First-principles data

1. CrNiRh4Zn2 in P4/mmm: PBEsol cell volume per atom 13 Å3/atom
2. Hf2FeIr3 in Cmmm: PBEsol cell volume per atom 15 Å3/atom
3. Hg4MgS5 in P3m1: PBEsol cell volume per atom 25 Å3/atom
4. Co3Ni3GeSi5 in Pmm2, -0.5% biaxial strain in the (001) plane: PET-OMat-S (machine-learned potential) cell volume per atom 12 Å3/atom
5. Ce2Cu2AlGa5 in Amm2: PET-OMat-S (machine-learned potential) cell volume per atom 19 Å3/atom
6. Mn4PbSc4Si3 in I4mm, antiferromagnetic order between adjacent (101) planes: HSE06 cell volume per atom 19 Å3/atom
7. SeTeZr in P3m1, (0001)-plane biaxial strain: +2.4%: r²SCAN+rVV10 cell volume per atom 29 Å3/atom
8. C2Mg in P42/mnm, (110)-plane biaxial strain: +0.75%: r2SCAN cell volume per atom 13 Å3/atom